Calculated properties

At the PBEsol level, a neutral O vacancy in MnO (R-3m) (under -3.6% of biaxial strain in the (0001) plane, 28-atom cell) shows an average displacement of first-nearest-neighbor atoms away from the defect site of -0.141 Å and a largest displacement of a host atom of 0.141 Å.